DFT results

formula & method & CF$_4$ binding strength [kJ mol⁻¹] & calculated density [g/cm3] & largest cavity diameter [Å] & D$_f$ [Å] \\
\hline
Rh$_2$(fumarate)₂(tetrazine) & PBE-D4 & 22.9 & 1.12 & 6.98 & 5.4 \\